Computed values

| formula | space group | method | result |
|---|---|---|---|
| orthorhombic ScTi2NiIr2Al3 | Amm2 | r2SCAN meta-GGA | 11 component of the elastic stiffness tensor in Voigt notation 218 GPa; 12 component of the elastic stiffness tensor in Voigt notation 122 GPa; 13 component of the elastic stiffness tensor in Voigt notation 127 GPa; 22 component of the elastic stiffness tensor in Voigt notation 276 GPa; 23 component of the elastic stiffness tensor in Voigt notation 118 GPa; 33 component of the elastic stiffness tensor in Voigt notation 269 GPa |
| hexagonal La3AgSiS7 | P63 | r2SCAN meta-GGA | 11 component of the elastic stiffness tensor in Voigt notation 109 GPa; 12 component of the elastic stiffness tensor in Voigt notation 38.1 GPa; 13 component of the elastic stiffness tensor in Voigt notation 47.1 GPa; 33 component of the elastic stiffness tensor in Voigt notation 117 GPa; 44 component of the elastic stiffness tensor in Voigt notation 33.3 GPa |
| monoclinic BaAgMgF6 | C2/m | r2SCAN meta-GGA | 44 component of the elastic stiffness tensor in Voigt notation 25.8 GPa; 55 component of the elastic stiffness tensor in Voigt notation 32.9 GPa; 66 component of the elastic stiffness tensor in Voigt notation 28.5 GPa; 15 component of the elastic stiffness tensor in Voigt notation -3.3 GPa; 25 component of the elastic stiffness tensor in Voigt notation -4.7 GPa; 35 component of the elastic stiffness tensor in Voigt notation -1.6 GPa |
| monoclinic MoO(PO4) | Cc | r²SCAN+U | 44 component of the elastic stiffness tensor in Voigt notation 28.9 GPa; 55 component of the elastic stiffness tensor in Voigt notation 77.1 GPa; 66 component of the elastic stiffness tensor in Voigt notation 48.5 GPa; 15 component of the elastic stiffness tensor in Voigt notation -67.0 GPa; 25 component of the elastic stiffness tensor in Voigt notation 1.7 GPa; 35 component of the elastic stiffness tensor in Voigt notation -24.8 GPa |
| orthorhombic Ti2Ni3Rh3 | Pmmm | r2SCAN meta-GGA | 44 component of the elastic stiffness tensor in Voigt notation 149 GPa; 55 component of the elastic stiffness tensor in Voigt notation 142 GPa; 66 component of the elastic stiffness tensor in Voigt notation 155 GPa |
| triclinic MgCd3(SeO3)4 | P-1 | r2SCAN meta-GGA | 44 component of the elastic stiffness tensor in Voigt notation 23.9 GPa; 55 component of the elastic stiffness tensor in Voigt notation 25.4 GPa; 66 component of the elastic stiffness tensor in Voigt notation 29.5 GPa; 14 component of the elastic stiffness tensor in Voigt notation 1.0 GPa; 15 component of the elastic stiffness tensor in Voigt notation -1.4 GPa; 16 component of the elastic stiffness tensor in Voigt notation 2.8 GPa |
| tetragonal Rh2TiSn | I4/mmm | r2SCAN meta-GGA | 11 component of the elastic stiffness tensor in Voigt notation 263 GPa; 12 component of the elastic stiffness tensor in Voigt notation 169 GPa; 13 component of the elastic stiffness tensor in Voigt notation 166 GPa; 33 component of the elastic stiffness tensor in Voigt notation 299 GPa; 44 component of the elastic stiffness tensor in Voigt notation 80.5 GPa; 66 component of the elastic stiffness tensor in Voigt notation 145 GPa |
| monoclinic CaGa2Cl8 | C2/m | r²SCAN+rVV10 | 44 component of the elastic stiffness tensor in Voigt notation 3.8 GPa; 55 component of the elastic stiffness tensor in Voigt notation 4.6 GPa; 66 component of the elastic stiffness tensor in Voigt notation 4.2 GPa; 15 component of the elastic stiffness tensor in Voigt notation -5.5 GPa; 25 component of the elastic stiffness tensor in Voigt notation -0.4 GPa; 35 component of the elastic stiffness tensor in Voigt notation 2.6 GPa |